Calculated properties

| crystal | space group | case | theory | remark | result |
|---|---|---|---|---|---|
| interstitial H in the SiO2/Si(111) interface region | - | 0.8 Å into the amorphous SiO2 from interface 2, bonded to 1 O at charge +1, bonded to 1 Si at charge -1 | HISS | one site in one model; the same calculation in HSE06 missed its lab check | transition level above valence band of Si (+1/-1) 0.95 eV |
| β-phase Si3N4(0001) functionalized with 6.0 NH2 nm⁻² and 6.0 NH nm⁻² | - | one impact of a neutral 50 eV Ar atom, incident along the normal, on a line that passes 1.55 Å from H 0.1 Å above the top and 0.40 Å from H 0.8 Å below the top, slab at 0 K, depths below the host's highest atom, negative above it | r2SCAN molecular dynamics | one trajectory, not a mean | kinetic energy of the slab (at 211.9 fs) 12.16 eV; kinetic energy of the slab (at 252.1 fs) 13.69 eV |
| Ir(CH2CHCH2)3 on CO-precovered Ir(111) (5.6 CO/nm²) | - | 1.61 nm² cell | rev-vdW-DF2 | - | net Bader charge on the adsorbate 0.54 e; work function change on adsorption -1.56 eV; highest harmonic wavenumber of the adsorbate 3127 cm-1 |
| Cu | Fm-3m | solute Bi on the (111) surface, unreconstructed, with the A step (close-packed, with a square microfacet), on the vicinal (557) surface with terraces 12.4 Å wide, one Bi per 7.6 Å of step, with Bi in place of a step-edge Cu atom | GGA-PBEsol | converged only to about 0.04 eV | change in the work function from the clean surface's -0.07 eV |